Calculated properties

crystal; space group; functional; remark; net moment [μB/atom]
Ta₂Co₃Si; No. 63; r2SCAN meta-GGA; the magnetic order is undecided; 0.00
Be4MnO5; Cmc21; r2SCAN+U; -; 0.00
Th2O2S; P-3m1; r2SCAN meta-GGA; -; 0.00
Ge₂IrO₆; No. 60; r2SCAN meta-GGA; -; 0.00
NaV₄S₈; No. 8; r2SCAN meta-GGA; -; 0.38
Ag₂Be₂SnS₅; No. 4; r2SCAN+rVV10; -; 0.00
BiSnCl₅; No. 4; r2SCAN+rVV10; -; 0.00
SrMnSiO₅; No. 62; r2SCAN+U; the magnetic order is undecided; 0.38
BiMoO3; P1; r2SCAN+rVV10; the magnetic order is undecided; 0.02
H6B8O15; Aem2; r2SCAN+rVV10; -; 0.00
lithium gallium selenide; No. 33; HSE06 hybrid DFT; -; 0.00
Zr₃GeO₈; No. 121; HSE06 hybrid DFT; -; 0.00
Co₂RuBe₃; No. 12; r2SCAN meta-GGA; -; 0.00
V₄Ni₂C; No. 227; r2SCAN meta-GGA; the magnetic order is undecided; 0.00
Zr₂AgB₃; No. 160; r2SCAN meta-GGA; -; 0.00
Mn₃Ni₁₄Be₈Si₃; No. 129; r2SCAN meta-GGA; -; 0.00
CsPO3; P21/c; r2SCAN meta-GGA; -; 0.00
Sr₂Y₂CP₂; No. 139; r2SCAN+rVV10; -; 0.00
Ca₄HfSi₄O₁₄·5H₂O; No. 1; r2SCAN+rVV10; -; 0.00
YPtCrO₅; No. 14; r2SCAN+U; -; 0.00
Hf2VAu; P4/nmm; r2SCAN meta-GGA; -; 0.00
BaCuGaP₂; No. 14; r2SCAN meta-GGA; -; 0.00
RbPoO₃; No. 221; r2SCAN meta-GGA; -; 0.00
BaZr₄Si₂; No. 2; r2SCAN meta-GGA; the magnetic order is undecided; 0.00
Ta₃N₄; No. 220; r2SCAN meta-GGA; -; 0.00
AuCAs; Pm; r2SCAN+rVV10; -; 0.00
Cu3AlAs2; Amm2; r2SCAN+rVV10; -; 0.00
CrFeGe; No. 59; r2SCAN meta-GGA; -; 0.00
CuMgAuO₂; No. 14; r2SCAN meta-GGA; -; 0.00
WTc₂O₆; No. 136; r2SCAN+U; -; 0.00
Tl₄BaCu₃O₆; No. 12; r2SCAN+U+rVV10; the magnetic order is undecided; 0.00
NbNi₂As₃; No. 187; r2SCAN+rVV10; -; 0.00